intermetallic NbPt₁₂Al₃ (P4/mmm), neutral vacancy on the Pt sublattice (VPt) (site 4 of 5), 32-site supercell by HSE06 -> DOS within ~0.4 eV of E_F 0.355 states/eV per atom
strontium niobium oxide Sr₃Nb₄O₁₂ (Im-3), neutral Sr on the Nb site (SrNb), 38-site supercell by r2SCAN+SOC -> DOS within ~0.4 eV of E_F 0.083 states/eV per atom
GeTe₂Y₃ (C2/m) by HSE06 -> DOS within ~0.4 eV of E_F 0.286 states/eV per atom
zirconium indium nitride Zr₃InN₂ (P6₃/mmc) by PBEsol -> DOS within ~0.4 eV of E_F 0.482 states/eV per atom
Ti7NbN8 (R-3m), Bi substituting for Ti (site 1 of 4), 3.57% Bi by SOGGA -> DOS within ~0.4 eV of E_F 0.420 states/eV per atom
intermetallic SrMgAg₅ (I-4m2), neutral H interstitial defect (Hᵢ), 28-site supercell by BEEF-vdW -> DOS within ~0.4 eV of E_F 0.350 states/eV per atom
MoSi (P4/nmm), neutral Si-on-Mo antisite, 32-atom cell by PBEsol -> DOS within ~0.4 eV of E_F 0.362 states/eV per atom
Tb4PtGa12 (Im-3m) by BEEF-vdW -> DOS within ~0.4 eV of E_F 1.306 states/eV per atom, spin polarisation in the vicinity of the Fermi level -75.43 %, largest atomic spin magnetic moment 5.648 μ_B